| compound | symmetry | functional | calculated electronic band gap [eV] |
|---|---|---|---|
| Al₂Ge₂O₇ | C2/m | r²SCAN | 4.58 |
| HgIr₂O₆ | C2/m | HSE06 | 0.94 |